At the HSE06 hybrid DFT level, Y6Al5InO18 (Cm, #8) (remark: doubtful: it includes the strain energy of another functional's geometry) shows a mixing enthalpy with respect to P63cm YInO3 and P63cm YAlO3 of -1.481 meV/atom. According to HSE06 hybrid DFT, Y2AlInO6 (Cm, #8) (remark: doubtful: it includes the strain energy of another functional's geometry) has a mixing enthalpy with respect to P63cm YInO3 and P63cm YAlO3 of -4.030 meV/atom.